First-principles data

SevenNet-0 (machine-learned potential) predicts that ordered MgCu2Si0.5Ge0.5S3Se (space group No. 8) has a bulk modulus B0 of 67 GPa.